Crystal & System & Method & Remark & Result \\
\hline
F on O's site in amorphous InGaZnO4 of low density (4.75 g/cm³) & at an O site originally bonded to Ga at 1.83 Å, In at 2.10 Å, In at 2.21 Å, Fermi level at the conduction band minimum, against ½F2 and ½O2 & DFT-HSE06 & a learned potential made the glass; not checked against measurements; one site in one model; includes a lasting rearrangement of the glass & formation energy in charge state -1 -0.03 eV \\
Si(CH3)(N(CH3)2)* on Mo(110) & - & optB88-vdW//rev-vdW-DF2 & the same calculation in rev-vdW-DF2 missed its lab check & E_form using CH4, SiH4, NH3 and H2 gases as references -0.24 eV \\
interstitial O2 molecule in 2:1:3 amorphous In-Ga-Zn oxide (ratio In:Ga:Zn) & at a site beside a void where it rests at charge 0 as a triplet O2 molecule, with O bonded to In at 2.63 Å, and O bonded to no metal, Fermi level at the conduction band minimum, against O2 gas & DFT-r2SCAN & a learned potential made the glass; not checked against measurements, and a related check on crystals missed; without dispersion; one site in one model & formation energy in charge state 0 1.33 eV; formation energy in charge state -1 0.86 eV; formation energy in charge state -2 0.48 eV \\
Ir(PF3)2/IrAl(110) with mixed Al/Ir termination & - & rev-vdW-DF2 & this method missed its lab check & ΔEf [Ir(s), HF(g), PH3(g), H2(g) reference] -5.20 eV \\
CH3CCHCCH3/CoSi2(110) with mixed Co/Si termination & - & RPBE//rev-vdW-DF2 & the same calculation in rev-vdW-DF2 missed its lab check & ΔE_form (ref. CH4(g) and H2(g)) 5.07 eV \\
atomic H on I-precovered Rh(111) (6.0 I/nm²) & 1.01 nm² cell & r2SCAN+rVV10//rev-vdW-DF2 & the same calculation in rev-vdW-DF2 missed its lab check on clean surfaces; the slab's lower magnetic state isn't used & formation energy referenced to gas-phase H2 -0.41 eV; coverage-induced change in adsorption energy from the clean surface (positive if weaker) 0.22 eV \\
interstitial N2 molecule in 2:1:2 amorphous In-Ga-Zn oxide (ratio In:Ga:Zn) & at a site beside a void where it rests at charge 0 as an N2 molecule, with N bonded to Zn at 2.34 Å, and N bonded to no metal, Fermi level at the conduction band minimum, against N2 gas & HSE06 (relaxed in HSE06) & a learned potential made the glass; not checked against measurements; without dispersion; one site in one model & formation energy in charge state 0 1.68 eV \\
incorporated water (one molecule, as H2O or two hydroxyls) in amorphous In-Ga-Zn-O with [In]:[Ga]:[Zn] = 4:1:1 & at a site beside a void where it rests at charge 0 as two hydroxyls, with O bonded to In at 2.25 Å, In at 2.28 Å, In at 2.46 Å, and O bonded to In at 2.30 Å, In at 2.36 Å, In at 2.43 Å, In at 2.55 Å, Fermi level at the conduction band minimum, against water vapour & HISS & a learned potential made the glass; not checked against measurements, and a related check on crystals missed; without dispersion; one site in one model & formation energy in charge state 0 -1.88 eV \\
one added water molecule (whole or as two hydroxyls) in amorphous In-Ga oxide (In:Ga = 1:5) & at a site beside a void where it rests at charge 0 as two hydroxyls, with O bonded to Ga at 1.96 Å, Ga at 2.25 Å, In at 2.31 Å, and O bonded to Ga at 1.91 Å, Ga at 1.96 Å, Fermi level at the conduction band minimum, against water vapour & HSE06 (relaxed in HSE06) & a learned potential made the glass; not checked against measurements, and a related check on crystals missed; without dispersion; one site in one model & formation energy in charge state 0 -0.29 eV \\
interstitial F in amorphous In-Ga-Zn oxide (In:Ga:Zn = 3:1:2) & mean over sites, Fermi level at the conduction band minimum, against ½F2 & DFT-HSE06 & a learned potential made the glass; not checked against measurements & formation energy in charge state -1 -2.97 eV \\
self-trapped hole center in the peroxide configuration (q = +2) in amorphous In-Ga-Zn oxide (5:1:3 cation ratio) & on atoms within a few Å of an O site at the top of the valence band, originally bonded to Zn at 1.98 Å, Ga at 1.99 Å, Zn at 2.16 Å, In at 2.16 Å, Fermi level at the conduction band minimum, against the perfect film & HISS & a learned potential made the glass; not checked against measurements, and a related check on crystals missed; one site in one model & formation energy in charge state +2 3.23 eV \\
AlBr2 adsorbate on γ-phase TiAl(110) with Al termination & - & optB88-vdW//rev-vdW-DF2 & the same calculation in rev-vdW-DF2 missed its lab check & energy of formation from Al(s), HBr(g) and H2(g) -3.82 eV \\